Computed values

DFT-r2SCAN predicts that alpha-quartz silica (space group #152) (+1.2% biaxial strain in the (0001) plane) (remark: doubtful) has a harmonic average of the effective mass of holes over crystal directions of 3.346 m₀.
DFT-PBE predicts that an ultrathin sheet of CuO (cupric oxide) has a WF of 4.87 eV.
DFT-PBE predicts that TiSiO4 (titanium orthosilicate) (space group #3) (+3% biaxial strain in the (010) plane) (remark: doubtful) has a harmonic average of the effective mass of holes over crystal directions of 2.181 m₀.
PBE+D3(BJ) predicts that CdI2-type MgI2 (space group P-3m1) (+1.12% shear strain between [1-100] and [11-20]) has an ε_s of 7.5.